First-principles data

Crystal, System, Functional, Remark, log10 of the frequency factor for reaction of the adsorbed molecule in s⁻¹ at 250 °C, "log k (base 10, k in s⁻¹) for the surface reaction from the adsorbed state at 250 °C"
pristine W(110), "reaction [S]* + AlMe3 → Me* + [S]AlMe2* (AlMe3 = trimethylaluminium) at a full inhibitor layer of butanethiol (bound by BuSH → C4H9* + S* + ½ H2; 2.7 per nm²), 1.48 nm² cell, gas at 10 Pa", transition-state theory on r2SCAN+rVV10, not checked against measurements; with estimated vibrations, 13.1, 0.9
pristine Mo(110), "reaction [C4H9S]* + MoO2(acac)2 → acac* + [C4H9S]MoO2(acac) (MoO2(acac)2 = bis(acetylacetonato)dioxomolybdenum) at a full inhibitor layer of butanethiol (bound by BuSH → C4H9S* + ½ H2; 5.9 per nm²), less one molecule per cell,, 1.54 nm² cell, gas at 10 Pa", transition-state theory on r2SCAN+rVV10, "not checked against measurements; from a constrained structure, not a true saddle; with estimated vibrations", 9.4, -11.6